According to DD-RSH-CAM (Thomas-Fermi range), amorphous Ga-Zn oxide (Ga:Zn = 2:1) (remark: a learned potential made the glass; this method's gaps are too wide, to judge by measurements; larger cells give narrower gaps) has a calculated gap with tail states of 5.25 eV.

According to HSE06 on r2SCAN+rVV10 cells, phosphosilicate glass with one P to eight Si (remark: the glass is a bond-switching model) has a calculated gap with tail states of 7.10 eV.

According to DD-RSH-CAM (Thomas-Fermi range), amorphous In-Ti oxide (In:Ti = 5:1) (remark: a learned potential made the glass; not checked against measurements; this method's gaps are too wide, to judge by measurements on In-Ga-Zn oxides; larger cells give narrower gaps) has a calculated gap with tail states of 3.97 eV.

At the r2SCAN on r2SCAN+rVV10 cells level, amorphous-phase Y2O3 (remark: a learned potential made the glass) shows a calculated gap with tail states of 4.31 eV.

At the DD-PBE0 level, amorphous InGaZnO4 (cooled at 270 K/ps) (remark: a learned potential made the glass; larger cells give narrower gaps) shows a calculated gap with tail states of 3.40 eV.

At the HSE06 on r2SCAN+rVV10 cells level, amorphous GeSe2 (remark: a learned potential made the glass) shows a calculated gap with tail states of 1.75 eV.

At the HSE06 hybrid DFT level, amorphous In-Ga-Zn oxide (In:Ga:Zn = 2:1:3) (remark: a learned potential made the glass; this method's gaps are too narrow, to judge by measurements; larger cells give narrower gaps) shows a calculated gap with tail states of 2.19 eV.

At the PBEsol on r2SCAN+rVV10 cells level, amorphous MgAl2O4 (remark: a learned potential made the glass) shows a calculated gap with tail states of 3.54 eV.